First-principles data

Within r2SCAN, tetragonal CsCo₂As₂ (I4/mmm, no. 139) is found to have an As 4p electron count per atom (filled states) of 3.8 and an arsenic 4p band centre (filled states only, Fermi level at zero) of -3.89 eV.
Within r2SCAN, tetragonal La₃Cr₂N₆ (I4/mmm, no. 139) is found to have a N 2p electron count per atom (filled states) of 3.9 and a nitrogen 2p band centre (filled states only, Fermi level at zero) of -3.24 eV.
Within r2SCAN, NpTaO6 (C2/m) is found to have a Np 6d electron count per atom (filled states) of 1.6, an occupied Np 6d band center relative to the valence band maximum of -3.31 eV, a Np 5f electron count per atom (filled states) of 3.4, an occupied Np 5f band center relative to the valence band maximum of -2.29 eV, a Ta 5d electron count per atom (filled states) of 2.2 and an occupied Ta 5d band center relative to the valence band maximum of -3.55 eV.
Within r²SCAN+U, LaFeWO6 (Pc) is found to have a W 5d electron count per atom (filled states) of 2.9, an occupied W 5d band center relative to the valence band maximum of -4.23 eV, an O 2p electron count per atom (filled states) of 4.9 and an occupied O 2p band center relative to the valence band maximum of -2.33 eV.
Within r²SCAN+rVV10, triclinic C₁₅H₁₇F₂NO (P1̄, no. 2) is found to have a N 2p electron count per atom (filled states) of 3.4, an occupied N 2p band center relative to the valence band maximum of -3.88 eV, a F 2p electron count per atom (filled states) of 5.3 and an occupied F 2p band center relative to the valence band maximum of -6.58 eV.
Sc2NiAl4Si2 (I4/mmm) was studied in r2SCAN, where its Si 3p electron count per atom (filled states) equals 3.1 and its silicon 3p band centre (filled states only, Fermi level at zero) equals -3.42 eV.
hexagonal DyPdZn (P6̄2m, no. 189) was studied in r2SCAN, where its Dy 5d electron count per atom (filled states) equals 2.3, its dysprosium 5d band centre (filled states only, Fermi level at zero) equals -2.44 eV, its Pd 4d electron count per atom (filled states) equals 9.4, its palladium 4d band centre (filled states only, Fermi level at zero) equals -3.59 eV, its Zn 3d electron count per atom (filled states) equals 10 and its zinc 3d band centre (filled states only, Fermi level at zero) equals -7.30 eV.
Within r2SCAN, tetragonal MnFeIr₄Ga₂ (P4/mmm, no. 123) is found to have a Ga 4s electron count per atom (filled states) of 1.2, a gallium 4s band centre (filled states only, Fermi level at zero) of -8.11 eV, a Ga 4p electron count per atom (filled states) of 2.5 and a gallium 4p band centre (filled states only, Fermi level at zero) of -4.78 eV.
Within r²SCAN+rVV10, ZnBr2 (I41/acd) is found to have a Zn 3d electron count per atom (filled states) of 10, an occupied Zn 3d band center relative to the valence band maximum of -5.54 eV, a Br 4p electron count per atom (filled states) of 5.6 and an occupied Br 4p band center relative to the valence band maximum of -1.61 eV.
Sr2Au7Ge (P-4m2) was studied in r2SCAN, where its Au 5d electron count per atom (filled states) equals 9.8, its gold 5d band centre (filled states only, Fermi level at zero) equals -4.42 eV, its Ge 4s electron count per atom (filled states) equals 1.8, its germanium 4s band centre (filled states only, Fermi level at zero) equals -8.12 eV, its Ge 4p electron count per atom (filled states) equals 3.0 and its germanium 4p band centre (filled states only, Fermi level at zero) equals -3.25 eV.
Within r2SCAN, tetragonal Ba₂Au₃In₄Sn (P4̄m2, no. 115) is found to have a Ba 5p electron count per atom (filled states) of 6.0, a barium 5p band centre (filled states only, Fermi level at zero) of -13.84 eV, an Au 5d electron count per atom (filled states) of 9.7, a gold 5d band centre (filled states only, Fermi level at zero) of -4.63 eV, an In 5s electron count per atom (filled states) of 1.4 and an indium 5s band centre (filled states only, Fermi level at zero) of -5.42 eV.
triclinic C₁₈H₂₆N₂O₁₀P₂ (P1̄, no. 2) was studied in r²SCAN+rVV10, where its C 2p electron count per atom (filled states) equals 2.8, its occupied C 2p band center relative to the valence band maximum equals -4.55 eV, its H 1s electron count per atom (filled states) equals 0.6, its occupied H 1s band center relative to the valence band maximum equals -5.43 eV, its P 3p electron count per atom (filled states) equals 1.3 and its occupied P 3p band center relative to the valence band maximum equals -5.01 eV.
monoclinic Sc₃Rh₂Ge₄ (C2/m, no. 12) was studied in r2SCAN, where its Ge 4p electron count per atom (filled states) equals 3.0 and its germanium 4p band centre (filled states only, Fermi level at zero) equals -3.54 eV.
triclinic TlAg₂SnCl₈ (P1̄, no. 2) was studied in r²SCAN+rVV10, where its Tl 6s electron count per atom (filled states) equals 1.6, its thallium 6s band centre (filled states only, Fermi level at zero) equals -4.35 eV, its Tl 6p electron count per atom (filled states) equals 1.0, its Ag 4d electron count per atom (filled states) equals 9.8, its silver 4d band centre (filled states only, Fermi level at zero) equals -2.50 eV and its Sn 5s electron count per atom (filled states) equals 1.1.
Within r²SCAN+U, rhombohedral Ra₃Mn₂O₈ (R3̄m, no. 166) is found to have a Mn 3d electron count per atom (filled states) of 4.8, an occupied Mn 3d band center relative to the valence band maximum of -4.24 eV, an O 2p electron count per atom (filled states) of 5.0 and an occupied O 2p band center relative to the valence band maximum of -2.83 eV.
Within r2SCAN, MgNi2In (P4/mmm) is found to have a Ni 3d electron count per atom (filled states) of 9.0, a nickel 3d band centre (filled states only, Fermi level at zero) of -1.70 eV, an In 5s electron count per atom (filled states) of 1.3, an indium 5s band centre (filled states only, Fermi level at zero) of -6.60 eV, an In 5p electron count per atom (filled states) of 2.8 and an indium 5p band centre (filled states only, Fermi level at zero) of -3.64 eV.
monoclinic HoWO₄Cl (C2/m, no. 12) was studied in r2SCAN, where its Cl 3p electron count per atom (filled states) equals 5.5 and its occupied Cl 3p band center relative to the valence band maximum equals -1.06 eV.
Within r2SCAN, tetragonal TmTiGe (P4/nmm, no. 129) is found to have a Tm 5d electron count per atom (filled states) of 2.1, a thulium 5d band centre (filled states only, Fermi level at zero) of -2.07 eV, a Ti 3d electron count per atom (filled states) of 2.9, a titanium 3d band centre (filled states only, Fermi level at zero) of -1.41 eV, a Ge 4s electron count per atom (filled states) of 1.3 and a germanium 4s band centre (filled states only, Fermi level at zero) of -8.76 eV.
Rb7K5O6 (Amm2) was studied in r²SCAN+rVV10, where its Rb 4p electron count per atom (filled states) equals 6.0, its occupied Rb 4p band center relative to the valence band maximum equals -11.09 eV, its K 3p electron count per atom (filled states) equals 6.0, its occupied K 3p band center relative to the valence band maximum equals -13.53 eV, its O 2p electron count per atom (filled states) equals 5.4 and its occupied O 2p band center relative to the valence band maximum equals -0.39 eV.
Within r2SCAN, hexagonal Sc₃Ti₄ (P6₃/m, no. 176) is found to have a Sc 3d electron count per atom (filled states) of 1.9, a scandium 3d band centre (filled states only, Fermi level at zero) of -1.00 eV, a Ti 3d electron count per atom (filled states) of 2.9 and a titanium 3d band centre (filled states only, Fermi level at zero) of -1.05 eV.
Within r2SCAN, orthorhombic Ta₄Cr₃Fe (Pmmm, no. 47) is found to have a Ta 5d electron count per atom (filled states) of 4.0, a tantalum 5d band centre (filled states only, Fermi level at zero) of -2.40 eV, a Cr 3d electron count per atom (filled states) of 5.2, a chromium 3d band centre (filled states only, Fermi level at zero) of -1.61 eV, a Fe 3d electron count per atom (filled states) of 6.9 and an iron 3d band centre (filled states only, Fermi level at zero) of -2.05 eV.
Within r2SCAN, monoclinic Ca₂PtIrO₆ (C2/m, no. 12) is found to have a Pt 5d electron count per atom (filled states) of 7.7, an occupied Pt 5d band center relative to the valence band maximum of -4.66 eV, an Ir 5d electron count per atom (filled states) of 6.7, an occupied Ir 5d band center relative to the valence band maximum of -3.74 eV, an O 2p electron count per atom (filled states) of 5.0 and an occupied O 2p band center relative to the valence band maximum of -4.40 eV.
monoclinic Ca₃Ni₄Zn₂ (C2/m, no. 12) was studied in r2SCAN, where its Ni 3d electron count per atom (filled states) equals 9.1, its nickel 3d band centre (filled states only, Fermi level at zero) equals -1.62 eV, its Zn 3d electron count per atom (filled states) equals 10 and its zinc 3d band centre (filled states only, Fermi level at zero) equals -7.30 eV.
Within r²SCAN+rVV10, trigonal La₂Ir (P3̄m1, no. 164) is found to have a La 5d electron count per atom (filled states) of 2.0, a lanthanum 5d band centre (filled states only, Fermi level at zero) of -2.19 eV, a La 4f electron count per atom (filled states) of 0.2, a lanthanum 4f band centre (filled states only, Fermi level at zero) of -2.44 eV, an Ir 5d electron count per atom (filled states) of 8.0 and an iridium 5d band centre (filled states only, Fermi level at zero) of -2.86 eV.